First-principles data

Within derived from perturbation theory for the dielectric response (r²SCAN), triclinic V7SbO20 (space group No. 1) is found to have a maximum principal refractive index n_max of 2.92 and a largest principal Born effective charge of V of 7.95 e.